| Crystal | Symmetry | Functional | α_direct at λ = 589 nm [per μm] | Maximum theoretical PV efficiency for a 0.5-micrometer-thick absorber (direct absorption only) [%] |
|---|---|---|---|---|
| TaRuSb | F-43m | r2SCAN shifted to the HSE06 gap | 0.00 | 4.4 |
| tungsten oxide WO3 | #204 | r2SCAN shifted to the HSE06 gap | 0.0065 | 7.3 |
| barium oxide BaO | #223 | r2SCAN+rVV10 shifted to the HSE06 gap | 0.00 | 1.2 |
| mercury iridium sulfide HgIr2S4 | #227 | r2SCAN shifted to the HSE06 gap | 0.68 | 17.4 |
| Fr2LiAmBr6 | Fm-3m | r2SCAN+rVV10 shifted to the HSE06 gap | 0.00 | 8.0 |
| ruthenium selenide RuSe2 | #205 | r2SCAN shifted to the HSE06 gap | 1.8 | 19.8 |
| francium telluride Fr2Te | #225 | r2SCAN+rVV10 shifted to the HSE06 gap | 0.00 | 7.0 |
| thallium silver zinc fluoride Tl4AgZn3F12 | #229 | r2SCAN shifted to the HSE06 gap | 8.6 | 27.1 |
| vanadium iridium silicide VIrSi | #216 | r2SCAN shifted to the HSE06 gap | 22 | 11.2 |
| cadmium cobalt selenide CdCo2Se4 | #227 | r2SCAN shifted to the HSE06 gap | 16 | 13.4 |
| CoHf6Cl15 | Im-3m | r2SCAN shifted to the HSE06 gap | 2.1 | 20.0 |
| spinel HgAl2Se4 | - | r2SCAN shifted to the HSE06 gap | 5.3 | 30.7 |